Computed values

Q: What does QSGW give for Na2PdO3 [C2/m]?
A: The calculated smallest direct gap is 3.791 eV.

Q: What does PBEsol+DMFT give for FeAu2In [Pmmm, orthorhombic]?
A: The calculated band gap is 0.00 eV.